Computed values

Cr1 Se8 Sn4 (space group R-3m), neutral V_{Se} (3-fold site), supercell of 26 atoms / DFT-HSE06 / M_tot per cell 4.227 μB / highest spin moment of any atom 2.924 μB
Mo1 S3 Se1 W1 (space group P-6m2), vanadium substitutional on tungsten (site 2 of 2), 1-in-6 replacement / HSE06+D3(BJ) (remark: doubtful) / M_tot per cell 0.500 μB / highest spin moment of any atom 0.478 μB
CsTaP2O8 (space group C2/m), Si substituting for P, 1 in 6 / DFT-PBEsol / M_tot per cell 1 μB / highest spin moment of any atom 0.422 μB
CuHgF5 (space group P-1), Al substituting for Hg, 1 in 4 / DFT-r2SCAN / M_tot per cell 1 μB / highest spin moment of any atom 1.115 μB
orthorhombic magnesium silicon nitride, Rh_{Mg}, 1-in-8 replacement / TASK / M_tot per cell 0.999 μB / highest spin moment of any atom 0.701 μB
O4 Ti1 V1 (space group P-1), P_{O} (site 3 of 4), 1-in-24 replacement / r²SCAN+rVV10 / M_tot per cell 5 μB / highest spin moment of any atom 0.787 μB
Al11 Co1 (space group P-3m1), neutral V_{Al} (site 4 of 6), supercell of 48 atoms / DFT-r2SCAN (remark: doubtful) / M_tot per cell 3.653 μB
Cu4 O7 P1 Sc4 (space group P-3m1), pair in the far arrangement / r²SCAN+rVV10 / M_tot per cell 1.975 μB / highest spin moment of any atom 0.235 μB
aluminum tetraoxycarbide (space group Cmc2_1), Re_{Al} (site 3 of 3), 1-in-16 replacement / AM05 / M_tot per cell 2 μB / highest spin moment of any atom 1.426 μB
stannite Ag2CdGeSe4, Ni_{Ag}, 1-in-10 replacement / DFT-PBEsol / M_tot per cell 1.074 μB / highest spin moment of any atom 0.647 μB
tin(II) oxalate (space group C2/c), P_{C}, 1-in-12 replacement / r²SCAN+rVV10 / M_tot per cell 1 μB / highest spin moment of any atom 0.109 μB
Cu2 S2 Se2 Si1 Zn1 (space group C2), Cl_{S}, Cl doping level: 25% / TASK / M_tot per cell 1 μB / highest spin moment of any atom 0.295 μB
rock-salt MgSe (space group Fm-3m), Nb substituting for Mg, 1 in 16 / mBJ / M_tot per cell 3 μB / highest spin moment of any atom 2.321 μB
La3 O9 Sc2 Y1 (space group Cm), neutral V_{Sc} (4-fold site), supercell of 45 atoms / DFT-PBEsol / M_tot per cell 1 μB / highest spin moment of any atom 0.541 μB
Ca2OsInO6 (space group P21/c), neutral O vacancy (next to 1 Ca, 1 In and 1 Os), 40-atom cell / DFT-PBEsol (remark: not the ground state) / M_tot per cell 12 μB / highest spin moment of any atom 1.497 μB
Ba1 F6 Sn1 V1 (space group P1), neutral v_{F} (site 5 of 6), supercell of 27 atoms / vdW-DF2 / M_tot per cell 8 μB / highest spin moment of any atom 2.333 μB
Cu3PSe4 (space group Pmn21), Mn substituting for Cu (site 2 of 2), 1 in 12 / DFT-PBEsol (remark: doubtful: the moment doesn't fit the electron count, so bands are partly filled on this k-mesh) / M_tot per cell 4.222 μB / highest spin moment of any atom 3.706 μB
BaCoTaO5 (space group C2/c), neutral H interstitial, 32-atom cell / DFT-r2SCAN / M_tot per cell 15 μB / highest spin moment of any atom 2.848 μB
Ca1 Ni4 O8 (space group R-3m), As_{Ni} (site 1 of 2), 1-in-8 replacement / Hartree-Fock / M_tot per cell 5 μB / highest spin moment of any atom 1.858 μB
cubic Y2O3 (space group Ia-3), Pd substituting for Y (site 1 of 2), 1 in 16 / DFT-r2SCAN / M_tot per cell 1 μB / highest spin moment of any atom 0.574 μB
Fe2 S6 Se9 Zn13 (space group P1), closely spaced impurity pair / DFT-r2SCAN (remark: doubtful: the cell isn't fully relaxed) / M_tot per cell 8 μB / highest spin moment of any atom 3.426 μB / binding energy E_b of the defect pair (negative for attraction) 0.023 eV
Na2 O6 Te1 Zr1 (space group R-3), In_{Zr}, 1-in-4 replacement / DFT-PBEsol (remark: doubtful: the moment doesn't fit the electron count, so bands are partly filled on this k-mesh) / M_tot per cell 0.839 μB / highest spin moment of any atom 0.054 μB
Al4 As1 N1 P2 (space group Pmm2), neutral V_{P} (site 1 of 2), supercell of 32 atoms / DFT-r2SCAN / M_tot per cell 0.997 μB / highest spin moment of any atom 0.070 μB
Ga1 In7 Se4 Te4 (space group Pm), Bi_{Te} (site 1 of 4), 1-in-8 replacement / DFT (LDA) (remark: doubtful) / M_tot per cell 0.486 μB / highest spin moment of any atom 0.239 μB